DFT results

## Bi3Se4 (space group R-3m, #166)
DFT (LDA) results
remark: doubtful
N(E) within ~0.4 eV of EF: 0.350 states/eV per atom

## HfZrC2 (space group R-3m, #166)
PW91 results
N(E) within ~0.2 eV of EF: 0.146 states/eV per atom

## Pt3PdSb8 (space group R-3, #148)
DFT-PBE results
density ρ: 9.836 g/cc
average nearest-neighbor distance: 2.711 Å
lattice constant a: 9.274 Å
lattice constant c: 11.32 Å
Sb–neighbour distance averaged over the 4 closest atoms: 2.750 Å

## NiMoP2 (space group P6_3/mmc, #194), (10-10) facet, 11.6 Å slab
PET-OMat-S (machine-learned potential) results
specific surface energy: 1.4 J m⁻²